DFT results

Calculations on the (100) facet of BaRuIrAs₂ (barium ruthenium iridium arsenide) (I4̄m2, #119) (6.1 Å thick film) with r²SCAN yield an electronic DOS in a window of about ±0.2 eV centered on the Fermi energy of 0.510 states/eV per atom. With GGA-PBEsol, we obtain for a Bi₃SbSc₄(010) slab (P2/c, #13) (8.3 Å thick film) an electronic DOS in a window of about ±0.2 eV centered on the Fermi energy of 0.460 states/eV per atom. With MGGAC, we obtain for CrRu3 (P63/mmc) an electronic DOS in a window of about ±0.2 eV centered on the Fermi energy of 1.028 states/eV per atom. With HSE, we obtain for a (311)-oriented film of intermetallic IrSn₂ (thickness ≈ 8 Å, Ge substituted for the outermost Sn) an electronic DOS in a window of about ±0.2 eV centered on the Fermi energy of 0.490 states/eV per atom. With r2SCAN+rVV10, we obtain for an intermetallic WCo₂Ni(100) slab (I4/mmm, #139) (7.2 Å thick film) an electronic DOS in a window of about ±0.2 eV centered on the Fermi energy of 1.368 states/eV per atom. Calculations on the (001) facet of FeSi₂ (iron silicide) (P4/mmm, #123) (15.3 Å thick film) with optB88-vdW yield an electronic DOS in a window of about ±0.2 eV centered on the Fermi energy of 0.436 states/eV per atom. With optB88-vdW, we obtain for the (112̄0) facet of YRhAl₄Ge₂ (yttrium rhodium aluminum germanide) (R3̄m, #166) (4.1 Å thick film) an electronic DOS in a window of about ±0.2 eV centered on the Fermi energy of 0.310 states/eV per atom. Calculations on a 2D form of NbPtS₂Se₂ (Pm, #6) (3-layer slab) with rVV10 yield an electronic DOS in a window of about ±0.2 eV centered on the Fermi energy of 0.570 states/eV per atom. With r²SCAN, we obtain for the (100) facet of Au₃Ge₂ (gold germanide) (P1̄, #2) (9.8 Å thick film) an electronic DOS in a window of about ±0.2 eV centered on the Fermi energy of 0.367 states/eV per atom. With r2SCAN+D3(BJ)-ATM, we obtain for intermetallic Au₄Ag₅In (C2/m, #12) (remark: doubtful) an electronic DOS in a window of about ±0.2 eV centered on the Fermi energy of 0.235 states/eV per atom. With MS1, we obtain for the (010) facet of Fe₃Si₄ (iron silicide) (C2/m, #12) (9.0 Å thick film) an electronic DOS in a window of about ±0.2 eV centered on the Fermi energy of 0.471 states/eV per atom, a near-EF spin polarization of -6.17 % and a largest local magnetic moment (spin contribution) of 2.256 μB. Calculations on DyCu2Si2 (I4/mmm) with SOGGA yield an electronic DOS in a window of about ±0.2 eV centered on the Fermi energy of 1.617 states/eV per atom, a near-EF spin polarization of -83.74 % and a largest local magnetic moment (spin contribution) of 4.673 μB. Measurements on it find an ordered moment of 8.3 μB (for Dy). With HISS+SOC, we obtain for an intermetallic BaPtGa₂(112̄0) slab (R3̄m, #166) (8.6 Å thick film) an electronic DOS in a window of about ±0.2 eV centered on the Fermi energy of 0.645 states/eV per atom. Calculations on the (100) facet of BaPdP (barium palladium phosphide) (I4₁md, #109) (6.6 Å thick film) with r2SCAN+SOC yield an electronic DOS in a window of about ±0.2 eV centered on the Fermi energy of 0.836 states/eV per atom. Calculations on an intermetallic Rh₃Cu(100) slab (I4/mmm, #139) (3.7 Å thick film) with optB88-vdW yield an electronic DOS in a window of about ±0.2 eV centered on the Fermi energy of 1.872 states/eV per atom. Calculations on a (001)-oriented film of ScAs (scandium arsenide) (thickness ≈ 14 Å, Lu substituted for the outermost Sc) with HSE yield an electronic DOS in a window of about ±0.2 eV centered on the Fermi energy of 0.074 states/eV per atom.